Simulation summary

cubic strontium disilicide (-4.5% biaxial strain in the (111) plane) was studied in DFT (r2SCAN), where its lattice constant a equals 6.401 Å, its theoretical density equals 3.654 g/cm³, its average distance from each atom to its closest neighbor equals 2.590 Å, its smallest first-neighbour distance of strontium equals 3.110 Å, its maximum distance from Sr to its first-shell neighbors equals 3.457 Å and its out-of-plane strain normal to (111) equals 2.509 %. Experiment gives unstrained SrSi2 (SrSi2 type, P4332) a = 6.54 Å. Experiment gives unstrained SrSi2 (cubic, P4332) a density of 3.35 g/cm³. Within DFT (LDA), SrPbTiSnO6 (space group Pmm2) (+3% biaxial strain in the (001) plane) is found to have a lattice constant a of 5.724 Å, a lattice parameter b of 5.733 Å, a unit-cell parameter c of 3.951 Å, a theoretical density of 7.138 g/cm³, an average distance from each atom to its closest neighbor of 2.064 Å and a smallest first-neighbour distance of strontium of 2.669 Å. Si3CGe2 (space group P3m1) (+3% biaxial strain in the (0001) plane) was studied in DFT-PBEsol, where its lattice constant a equals 3.752 Å, its unit-cell parameter c equals 9.008 Å, its theoretical density equals 3.652 g/cm³, its average distance from each atom to its closest neighbor equals 2.178 Å, its smallest first-neighbour distance of carbon equals 1.901 Å and its maximum distance from C to its first-shell neighbors equals 1.901 Å. ordered Ge0.25Si0.75O2 (space group P3m1) was studied in DFT-PBEsol, where its lattice constant a equals 5.340 Å, its unit-cell parameter c equals 8.743 Å, its theoretical density equals 2.191 g/cm³ and its average distance from each atom to its closest neighbor equals 1.617 Å.